DFT results

## Ni4Ge3Si(001) surface in P21/m, No. 11, spin-paired calculation
r2SCAN+rVV10 results
surface energy: 1.81 J/m2

## YAgHfSe4(001) surface in P4122, No. 91
r²SCAN results
surface energy: 0.50 J/m2